DFT results

HfWN2 in P-6 | r²SCAN | average DOS within approximately ±0.4 eV of the Fermi level: 0.132 states/eV per atom
tetragonal MoO$_{6}$W in P4mm, neutral antisite molybdenum on the tungsten sublattice, 32 atoms per supercell | PBE | calculated E$_{LUMO}$ − E$_{HOMO}$: 0.113 eV | calculated maximum bandgap in the neighbourhood of the Fermi energy: 0.259 eV
AlRu, (110)-oriented film, t ≈ 12 Å, outermost Al atoms replaced with Ti | rev-vdW-DF2 | work function Φ: 5.0 eV
cubic Ag$_{3}$Al in Pm-3m | MACE-MPA-0 (machine-learned potential) | atomic volume: 17 A^3/atom
trigonal As$_{5}$In$_{6}$Sb in P3m1, neutral antisite antimony on the indium sublattice (site 6 of 6), 36 atoms per supercell | PBEsol (remark: doubtful) | total spin magnetic moment of the cell: 0.233 μB | maximum local spin moment: 0.021 μB
orthorhombic GeNi$_{2}$Si in Pmn2$_{1}$, (100) face, t$_{film}$ = 5.0 Å | PBEsol | E$_{surf}$: 1.9 J m⁻²
tetragonal AsIn$_{2}$Sb in P-4m2, neutral missing antimony atom, relative to the pure elements, supercell of 32 atoms | r²SCAN | formation energy E$_{f}$: 2.6 eV
monoclinic IrNi$_{5}$Pt$_{2}$Si$_{8}$ in Pm, neutral missing platinum atom (next to 1 Ir, 2 Ni, 1 Pt and 6 Si), 32 atoms per supercell | PBEsol | average DOS within approximately ±0.4 eV of the Fermi level: 0.278 states/eV per atom